Computed values

gas-phase dissociation TaMeCl⁺ → TaMe⁺ + Cl by ωB97M-V//ωB97X-D3(BJ) (remark: not checked against measurements) → E_diss at 0 K 4.72 eV